{"compound": "Ca4Nb2O9", "space_group": "#14", "system": "(001) surface, terminated by a half-occupied layer of O, with CaO beneath, from the bulk band edges", "method": "HSE", "electron affinity [eV]": 2.7}